Ag3RuBr6Cl2 in C2/m, 99Ru nuclear gamma resonance (NGR) spectrum; r2SCAN+rVV10; isomer shift against Ru metal (Ru) -0.50 mm/s; quadrupole coupling (Ru) -0.70 mm/s; field gradient Vzz (Ru) -9.03 ×10²¹ V/m²; field gradient's asymmetry (Ru) 0.36
Hg2Ru2O7 pyrochlore, 99Ru nuclear gamma resonance (NGR) spectrum; r2SCAN meta-GGA; isomer shift against Ru metal (Ru) 0.03 mm/s; quadrupole coupling (Ru) -0.08 mm/s; field gradient Vzz (Ru) -1.02 ×10²¹ V/m²; field gradient's asymmetry (Ru) 0.31
La2RuCuN in P4/mmm, 99Ru Mössbauer spectrum; r2SCAN meta-GGA; isomer shift against Ru metal (Ru) 0.00 mm/s; quadrupole coupling (Ru) -1.44 mm/s; field gradient Vzz (Ru) -18.6 ×10²¹ V/m²; field gradient's asymmetry (Ru) 0.00
YRuSb2 in P4/nmm, 99Ru nuclear gamma resonance (NGR) spectrum; r2SCAN meta-GGA; isomer shift against Ru metal (Ru) -0.58 mm/s; quadrupole coupling (Ru) 0.00 mm/s
Mn2RuGe in F-43m, 99Ru nuclear gamma resonance (NGR) spectrum; r2SCAN meta-GGA; isomer shift against Ru metal (Ru) -0.40 mm/s; quadrupole coupling (Ru) 0.02 mm/s; field gradient Vzz (Ru) 0.26 ×10²¹ V/m²; field gradient's asymmetry (Ru) 0.00
RbCdRuCl6 in C2, 99Ru nuclear gamma resonance (NGR) spectrum; r2SCAN+rVV10; isomer shift against Ru metal (Ru) -0.64 mm/s; quadrupole coupling (Ru) 1.35 mm/s; field gradient Vzz (Ru) 17.5 ×10²¹ V/m²; field gradient's asymmetry (Ru) 0.28
Ca2Ru2Ga3 in C2/m, 99Ru nuclear gamma resonance (NGR) spectrum; r2SCAN meta-GGA; isomer shift against Ru metal (Ru) -0.30 mm/s; quadrupole coupling (Ru) -0.81 mm/s; field gradient Vzz (Ru) -10.4 ×10²¹ V/m²; field gradient's asymmetry (Ru) 0.42
ZrNiRuAl in F-43m, 99Ru nuclear gamma resonance (NGR) spectrum; r2SCAN meta-GGA; isomer shift against Ru metal (Ru) -0.14 mm/s; quadrupole coupling (Ru) 0.00 mm/s